WO((CH3)3CN) adsorbed on W(110) | rev-vdW-DF2 | net Bader charge on the adsorbate -1.08 e | work function change on adsorption (one adsorbate per 1.14 nm²) -0.73 eV | highest harmonic wavenumber of the adsorbate 3015 cm-1
CCHCHCHC adsorbed on the Ru(0001) surface | rev-vdW-DF2 | net Bader charge on the adsorbate -0.97 e | work function change on adsorption (one adsorbate per 1.02 nm²) -0.60 eV | highest harmonic wavenumber of the adsorbate 3062 cm-1
Sc(cyclo[C(CH2)CHCHCHCH]) adsorbed on Sc/Si-terminated ScSi(010) (axes c < a < b) | rev-vdW-DF2 (remark: the program warned about an electronic state) | net Bader charge on the adsorbate -0.12 e | work function change on adsorption (one adsorbate per 1.16 nm²) 0.30 eV | highest harmonic wavenumber of the adsorbate 3135 cm-1
adsorbed BF₃ on bare amorphous InGaZnO₄, non-dissociative adsorption, θ = 0.86 nm⁻² | r2SCAN+rVV10 (remark: one small patch, and a learned potential made the glass) | net Bader charge on the adsorbate -0.04 e | vacuum level shift on adsorption 0.57 eV
SiH3 adsorbed on β-Si3N4(0001) with 6.0 NH2 and 6.0 NH per nm², coverage 0.67 per nm², intact | r2SCAN+rVV10 | net Bader charge on the adsorbate -0.02 e | vacuum level shift on adsorption 0.22 eV | magnitude of the adsorbate's Hirshfeld spin moment 0.93 μB
SiH₃(NiPr₂) on the TiN(111) surface passivated by a complete layer of NH where the next N layer would be, non-dissociative adsorption, θ = 1.08 nm⁻² | r2SCAN+rVV10 (remark: an idealized termination) | net Bader charge on the adsorbate -0.01 e | work function change on adsorption 0.50 eV
adsorbed CCC on Al-terminated RuAl(100) | rev-vdW-DF2 | net Bader charge on the adsorbate -2.69 e | work function change on adsorption (one adsorbate per 1.07 nm²) 0.92 eV | highest harmonic wavenumber of the adsorbate 1679 cm-1
PF₂O adsorbed on the Mo(110) surface | rev-vdW-DF2 | net Bader charge on the adsorbate -0.85 e | work function change on adsorption (one adsorbate per 1.12 nm²) 0.30 eV | highest harmonic wavenumber of the adsorbate 828 cm-1
CH₂CH/TiSi(210) (Si termination, lattice parameters b < c < a) | rev-vdW-DF2 | net Bader charge on the adsorbate -1.21 e | work function change on adsorption (one adsorbate per 0.97 nm²) -0.12 eV | highest harmonic wavenumber of the adsorbate 3088 cm-1
NH3 adsorbed on Rh(111) precovered with 6.0 N per nm², 1.01 nm² cell | rev-vdW-DF2 (remark: the layer has a lower arrangement that the search missed) | net Bader charge on the adsorbate 0.23 e | work function change on adsorption -0.91 eV | highest harmonic wavenumber of the adsorbate 3431 cm-1
BCl3 adsorbed on AlN(0001), with NH2 on three in four of the top Al atoms and NH3 on the rest, coverage 1.00 per nm², intact | r2SCAN+rVV10 (remark: the slab has an unscreened polarization field) | net Bader charge on the adsorbate -0.06 e | vacuum level shift on adsorption 1.76 eV
SiH2 adsorbed on fluorinated monoclinic HfO2(-111), with 18.3 F per nm², coverage 0.76 per nm², intact | r2SCAN+rVV10 (remark: the surface is metastable, as it has a lower form; a bond of the surface opens) | net Bader charge on the adsorbate 1.78 e | vacuum level shift on adsorption -1.15 eV